crystal	space group	method	result
Nb2Co2Ga	P4/mbm	r2SCAN	quadrupole coupling size (Co) 66.4 MHz; highest NQR line (Co) 14.1 MHz; field gradient Vzz (Ga) 5.71 ×10²¹ V/m²; field gradient's asymmetry (Ga) 0.00; quadrupole coupling size (Ga) 23.6 MHz; highest NQR line (Ga) 11.8 MHz
RuCdCsBr6	C2	HSE06	sizes of the largest moments within atomic spheres (Ru) 0.81 μB